crystal & space group & measured & theory & remark & formation energy [eV per atom] \\
\hline
SnTiMoS₆ & Cm & - & rev-vdW-DF2 & - & -0.9 \\
B2 ZrRu & - & formation enthalpy -150 kJ/mol (calorimetry) & PET-OMat-S (machine-learned potential) & - & -0.7 \\
Mo₃Nb₂Cr₃N₈ & Pm & - & MACE-MPA-0 (machine-learned potential) & not the ground state; doubtful: it relaxed to a cell whose proportions differ from the given one's by over 8% & -0.5 \\
NbGe2 & Cmcm & NbGe2 (hexagonal, P6222): formation enthalpy -0.301 eV/atom (298 K, derived from disproportionation temperature and thermodynamic data) & PET-OMAD-S (machine-learned potential) & - & -0.3 \\